DFT results

Compound & Symmetry & Functional & Volume [Å³ per atom] \\
\hline
Ca$_{2}$Mg$_{3}$Au & R$\bar{3}$m & optPBE-vdW & 25.2 \\
CaGa2Se2Te2 & C2 & GGA-PBEsol & 28.8 \\